{"formula": "clean Mo(110) surface", "case": "HfCl4 adsorbed on a full inhibitor layer of pyridine (bound by pyridine → C5H4N* + ½ H2; 4.6 per nm²), less one molecule per cell,, surface cell area 1.54 nm²", "xc": "transition-state theory on r2SCAN+rVV10", "remark": "not checked against measurements; the inhibitors move aside, over an unknown barrier; with estimated vibrations", "activation energy for molecular desorption from the Arrhenius equation at 250 °C [eV]": 1.38, "log10 of the attempt frequency for molecular desorption in s⁻¹ at 250 °C": 17.1, "log10 of the rate coefficient for molecular desorption in s⁻¹ at 150 °C": 0.6, "log10 of the rate coefficient for molecular desorption in s⁻¹ at 250 °C": 3.8, "log10 of the rate coefficient for molecular desorption in s⁻¹ at 350 °C": 5.9}
{"formula": "process CoS(g) + e⁻ → Co(g) + S⁺(g) + 2e⁻", "xc": "CCSD(T)//ωB97X-D3(BJ)", "remark": "not checked against measurements", "thermochemical reaction threshold ΔE(0 K) [eV]": 14.07}